Simulation summary

With transition-state theory on ωB97M-V//r²SCAN+rVV10, we obtain for octylphosphonic acid adsorbed on amorphous HfO₂ with 6.7×10¹⁴ OH/cm² (2.39 nm² cell, gas at 10 Pa) (remark: not checked against measurements; one patch of a glass that a learned potential made) a log10 θ_mol,eq (fractional, non-reactive) at 250 °C of 0.0.
With transition-state theory on rev-vdW-DF2//r²SCAN+rVV10, we obtain for HfCl4 adsorbed on a full inhibitor layer of 1-octanethiol (bound by OctSH → C8H17S* + ½ H2; 5.7 per nm²), less one molecule per cell, on bare Ru(0001) (1.57 nm² cell, gas at 10 Pa) (remark: not checked against measurements; it binds more strongly between the inhibitors; rates may be too high at low temperature; the reference layer relaxed to a lower form; with estimated vibrations) a log10 θ_mol,eq (fractional, non-reactive) at 250 °C of -10.5.
With transition-state theory on r²SCAN+rVV10, we obtain for TiBr4 adsorbed on a full inhibitor layer of aniline (bound by aniline → C6H6N* + ½ H2; 4.5 per nm²) on clean TiN(100) (1.78 nm² cell, gas at 10 Pa) (remark: not checked against measurements; with estimated vibrations) a log10 θ_mol,eq (fractional, non-reactive) at 400 °C of -10.3.
Calculations on Si3H8 adsorbed on (110) face of silicon in which every outermost atom carries one hydrogen atom (1.25 nm² cell, gas at 10 Pa) with transition-state theory on r²SCAN+rVV10 (remark: not checked against measurements) yield a log10 θ_mol,eq (fractional, non-reactive) at 250 °C of -9.8.
With transition-state theory on ωB97M-V//r²SCAN+rVV10, we obtain for bis(N,N'-diisopropylacetamidinato)manganese adsorbed on amorphous SiO₂ with 4.1×10¹⁴ OH/cm² (1.45 nm² cell, gas at 10 Pa) (remark: not checked against measurements; one patch of a glass that a learned potential made; the slab has a lower form) a log10 θ_mol,eq (fractional, non-reactive) at 250 °C of -0.2.
Calculations on (cyclopentadienyl)tris(dimethylamido)hafnium adsorbed on a full inhibitor layer of butanethiol (bound by BuSH → C4H9S* + ½ H2; 6.1 per nm²) on clean (110) surface of tungsten (1.48 nm² cell, gas at 10 Pa) with transition-state theory on optB88-vdW//r²SCAN+rVV10 (remark: not checked against measurements; with estimated vibrations) yield a log10 θ_mol,eq (fractional, non-reactive) at 250 °C of -9.1.
Calculations on HfCl4 adsorbed on a full inhibitor layer of (dimethylamino)trimethylsilane (bound by SiMe3(NMe2) → SiC4H12N* + CH3*; 1.1 per nm²) on bare WC(0001), W termination (0.88 nm² cell, gas at 10 Pa) with transition-state theory on rev-vdW-DF2//r²SCAN+rVV10 (remark: not checked against measurements; with estimated vibrations) yield a log10 θ_mol,eq (fractional, non-reactive) at 250 °C of 0.0.
With transition-state theory on rev-vdW-DF2//r²SCAN+rVV10, we obtain for bis(ethylcyclopentadienyl)ruthenium adsorbed on bare Cu(110) (1.08 nm² cell, gas at 10 Pa) (remark: this method missed its lab check on desorption; crowded by its periodic images) a log10 θ_mol,eq (fractional, non-reactive) at 250 °C of -4.5.
Calculations on H2 adsorbed on β-Si3N4(0001) with 6.0 OH and 6.0 NH per nm², carrying the product of O-H* + Mo(PhEt)2 → O-Mo(PhEt)(PhEt·H)* (1.50 nm² cell, gas at 10 Pa) with transition-state theory on rev-vdW-DF2//r²SCAN+rVV10 (remark: not checked against measurements; the reference surface relaxed to a lower form; the slab has a lower form) yield a log10 θ_mol,eq (fractional, non-reactive) at 250 °C of -7.7.